Compound  Symmetry  Theory  Plasma frequency [eV]  Root-mean-square Fermi velocity [×10⁵ m/s]  λ × ρ<sub>0</sub> [×10⁻¹⁶ Ω m²]  min. plasma freq. [eV]  Maximum plasma energy ħω_p [eV]  ρλ product along the best axis [×10⁻¹⁶ Ω m²]
monoclinic Sr<sub>8</sub>Pd<sub>2</sub>N  C2/m  r²SCAN+rVV10  2.21  3.45  38.9  1.91  2.43  30.9
orthorhombic CaAuIn<sub>4</sub>  Pmma  DFT (r2SCAN)  4.85  7.54  16.7  4.46  5.06  15.5
hexagonal Ti<sub>9</sub>W<sub>4</sub>Co  P6<sub>3</sub>/mmc  DFT (r2SCAN)  1.94  1.52  21.8  1.51  2.60  12.8
trigonal La<sub>3</sub>Cu<sub>2</sub>Au  P-3m1  DFT (r2SCAN)  4.91  5.71  11.9  4.87  4.99  11.7
monoclinic Ti<sub>5</sub>NiSn<sub>2</sub>  Pm  DFT (r2SCAN)  1.19  1.43  51.8  0.51  1.68  26.5
orthorhombic RhUS<sub>3</sub>  Pnma  DFT (r2SCAN)  1.11  1.54  67.8  0.57  1.35  44.5
GdThAs2  R-3m  r²SCAN+rVV10  4.16  6.72  19.6  4.06  4.35  18.3
hexagonal CaLaAu  P-62m  DFT (r2SCAN)  2.47  2.57  23.1  2.23  2.89  17.4
YAg8Al4  I4/mmm  DFT (r2SCAN)  4.65  6.73  16.3  4.56  4.82  15.0
PdCuGa5  C2/c  DFT (r2SCAN)  4.26  7.53  21.6  4.13  4.43  19.9
orthorhombic TiFeGe  Pnma  DFT (r2SCAN)  1.73  2.59  45.9  1.70  1.77  43.7
rhombohedral Pt<sub>3</sub>Ag  R-3m  DFT (r2SCAN)  6.83  5.39  6.50  4.08  7.85  4.86